{"formula": "ordered CsSn0.5Ge0.5FBr2", "sg": "Pm, #6", "xc": "WC", "remark": "doubtful: the cell and its end members may not have kept one structure", "energy of mixing from CsSnFBr2 and CsGeFBr2 in the P21/m structure [meV/atom]": 1.970}